Calculated properties

crystal & space group & theory & atomic volume [Å³ per atom] \\
\hline
CaCo5 & P6/mmm, No. 191 & r²SCAN & 14.0 \\